Y4BiO4I (Cmmm); r²SCAN; shear modulus 39 GPa; Young's modulus 99 GPa